Calculated properties

We ran GGA-PBEsol on a (11-20) film of AlBAs2 (about 9 Å thick ({110} on the underlying cubic axes), with P for the outermost As) and found that its VBM depth below vacuum is 5.0 eV.

When θ-Al2Cu (space group I4/mcm) is calculated with AM05 (remark: doubtful: it includes the strain energy of another functional's geometry), the ΔHf is -0.1 eV atom⁻¹. When Al2Cu (I4/mcm) is measured, the formation enthalpy is -9.75 kcal/mol, or -0.141 eV/atom (298 K).